First-principles data

Task: estimate the LAK on r2SCAN geometries result for an O atom (bonded to 1 In, 2 Ga and 1 Zn; 3.74 Å from the defect) at an O vacancy with one H 5.5 Å away (charge +1; as H on metal; the missing O was bonded to 1 In and 2 Ga; the metals nearest to the vacant site are Ga at 1.8 Å, Ga at 2.1 Å, In at 2.3 Å, Ga at 2.8 Å and Ga at 3.3 Å) in amorphous In-Ga-Zn oxide (In:Ga:Zn = 2:3:1) (remark: such values missed their lab check; a learned potential made the glass).
Answer: quadrupole coupling C_Q of ¹⁷O 3.82 MHz

Q: What does HSE give for an O vacancy in amorphous In2O3 (in cells of 150 atoms) (4-site average, local environment of the O site: 4 In) (remark: a learned potential made the glass; not checked against measurements; the RPA puts such levels lower in energy; leaves out sites that trap nothing; some of its traps are shallow in r2SCAN, and may ionise in a larger cell)?
A: The transition level below conduction band (+2/0, with both charges kept at one site) is -0.84 eV.

Q: What does G0W0@ωB97X-D3(BJ)//ωB97X-D3(BJ) give for gaseous BMe(NH2)2 (name: diamino(methyl)borane)?
A: The binding energy of occupied level 1 (counted from the highest, with levels of like energy grouped) is 9.4 eV, the binding energy of occupied level 2 (counted from the highest, with levels of like energy grouped) is 11.2 eV, the binding energy of occupied level 3 (counted from the highest, with levels of like energy grouped) is 11.8 eV, the binding energy of occupied level 4 (counted from the highest, with levels of like energy grouped) is 13.4 eV, the binding energy of occupied level 5 (counted from the highest, with levels of like energy grouped) is 13.9 eV and the binding energy of occupied level 6 (counted from the highest, with levels of like energy grouped) is 14.8 eV.

Q: What does dielectric-dependent r2SCAN hybrid on r2SCAN geometries give for interstitial Ga at the Lomer edge dislocation in Si (Fd-3m) (Burgers vector 1/2⟨110⟩, line along ⟨110⟩, glide plane (001), core structure: 5/7 ring, one defect per 15.4 Å of line) (remark: the same calculation in r2SCAN missed its lab check; the crystal between the cell's cores is strongly sheared)?
A: The binding energy to the dislocation (positive if they attract, charge +1) is 1.40 eV.

Q: What does r2SCAN on HSE06 geometries give for a La–F defect pair (La_Hf–F_O) in monoclinic HfO₂ (charge +1, spin 1/2, on the O site with 3 Hf at a mean 2.08 Å, about C1 symmetry, nucleus: La with 6 O at 2.28 to 2.43 Å and 1 F at 2.32 Å, part of the defect, 2.35 Å from the atom with the most spin) (remark: the isotropic part lacks core polarization)?
A: The isotropic ¹³⁹La hyperfine coupling a is 134 MHz and the axial ¹³⁹La hyperfine coupling b (A∥ = a + 2b) is 44.4 MHz.

Q: What does RPBE//rev-vdW-DF2 give for the elementary step SiH(CH₃)₃* → Si(CH₃)₃* + H* on (CH₃)₃CN-covered Mo(110) with 2.9 preadsorbed (CH₃)₃CN per nm² (supercell area of 1.75 nm²) (remark: the clean surface's value is doubtful; the saddle is mainly another motion than the bond's breaking; the clean surface's cell may differ in width)?
A: The energy of the transition state less that on the clean surface, both relative to the gas is 1.52 eV.

Task: estimate the HSE06 on r2SCAN geometries result for an O atom (bonded to 1 Ga and 2 Zn; 3.86 Å from the defect) at interstitial H (charge -1; as a hydroxyl; nearest metals Zn at 2.4 Å, Zn at 2.4 Å, Ga at 2.5 Å, Zn at 2.9 Å and Zn at 3.1 Å) in a-Ga-Zn-O (cation ratio Ga:Zn = 1:2) (remark: such values missed their lab check; a learned potential made the glass; metals trap two of the electrons, and in HSE06 such forms are almost never as stable as charge +1; includes a lasting rearrangement of the glass).
Answer: quadrupole coupling C_Q of ¹⁷O 4.81 MHz

Q: What does r2SCAN with HSE06 band edges give for interstitial Mn in GaAl7N8 (Cm) (an ordered alloy, in the growth that favours it most, with chemical potentials relative to the elements of -0.39 eV for Mn) (remark: a lower state may be missing; the defect may not keep this charge in a larger cell; not checked against measurements)?
A: The formation energy with Fermi level at valence band top (charge -3) is 23.73 eV.

Task: estimate the r²SCAN result for Y:HfO₂ in the antipolar Pbca phase, 12.5 cation% Y, with compensating V_O on 3.12% of O sites (polar-phase (111) in-plane lattice, ε_∥ = +2%, this phase in its lowest-energy epitaxial orientation, single quasirandom Hf₂₈Y₄O₆₂ supercell) (remark: not checked against measurements).
Answer: energy relative to the polar Pca21 film -11.7 meV per formula unit

Q: What does TASK give for an N vacancy with added O near the interface of Al2O3 on Al0.25Ga0.75N(0001) (1.5 Å into the Al0.25Ga0.75N from interface 1, the Ga face, (0001), of Al0.25Ga0.75N against Al2O3) (remark: one site in one model; a metastable level in HSE06; the same calculation in HSE06 missed its lab check)?
A: The transition level above valence band of Al0.25Ga0.75N (0/-1) is 3.17 eV.

Task: estimate the r²SCAN result for O on P's site next to Zn on Ga's site in zinc-blende GaP (F-43m) (in its lowest form at each charge) (remark: the pair may not be bound; not checked against measurements).
Answer: lowest principal value of the elastic dipole (positive if it expands the crystal) (charge -2, Fermi level at the valence band top) -15.4 eV, middle principal value of the elastic dipole (positive if it expands the crystal) (charge -2, Fermi level at the valence band top) -10.5 eV and highest principal value of the elastic dipole (positive if it expands the crystal) (charge -2, Fermi level at the valence band top) 1.6 eV

Task: estimate the r²SCAN result for a free-standing 1.08 nm thick (0001) film of Os (P63/mmc) (5 atomic layers, with 7.7 Cl atoms/nm² adsorbed in an ordered layer on the top face, 300 K, current along [1-100]) (remark: not checked against measurements; the adsorbed atoms are so close that they probably repel and overlap).
Answer: ballistic conductance per width (Fermi level shifted by -0.2 eV) 15.7 G₀/nm, ballistic conductance per width (Fermi level shifted by -0.1 eV) 17.0 G₀/nm, ballistic conductance per width (Fermi level shifted by +0.1 eV) 17.4 G₀/nm and ballistic conductance per width (Fermi level shifted by +0.2 eV) 18.1 G₀/nm

Q: What does binary-encounter-Bethe (BEB) theory on G0W0 levels//ωB97X-D3(BJ) give for gaseous CuH(dmap) (name: (1-dimethylamino-2-propoxo)hydridocopper) (remark: not checked against measurements)?
A: The peak total electron-impact ionization cross section is 21.1 Å² and the electron energy at the peak of the ionization cross section is 88 eV.

Task: estimate the r2SCAN+rVV10 result for a tetragonal P4mm KNbO₃(001) slab between two VN(001) contacts held at the same potential (16 cation planes thick, ending in NbO2 below and KO above, rock-salt VN strained to fit the film, started as one domain, polarized away from the top interface) (remark: not checked against measurements; sensitive to the k-mesh; carriers spilled into the film in r2SCAN+rVV10, so barriers and fields reflect a pinned band edge, not the interface).
Answer: electric displacement field in the film's middle 37.2 μC/cm²

Task: estimate the HSE result for a Hf atom (bonded to 6 O at 1.95 to 2.33 Å; 2.2 Å from the defect's centre; 1.1 Å into the monoclinic HfO2 from the interface) at an O vacancy (charge +1; spin moment 1 μB; 0.8 Å into the monoclinic HfO2 from the interface) in a stack of layer of (001)-oriented m-HfO₂ with an amorphous SiO₂ underlayer (remark: one small model of the interface).
Answer: intrinsic-atomic-orbital (IAO) charge of Hf (ground state) 1.44 e

Task: estimate the harmonic transition-state theory on optB88-vdW//rev-vdW-DF2 result for the reaction SiClI3* → SiI3* + Cl* on Ni/Si-terminated NiSi(010) (axes b < a < c) (remark: the same calculation in rev-vdW-DF2 missed its lab check on barriers; an adsorbate has partly split; it probably has a faster way to split; only an estimate, as no saddle converged; a reactant or product has no intact minimum).
Answer: log10 of the backward rate constant in s⁻¹ (300 °C, per site at unit coverages) 3.5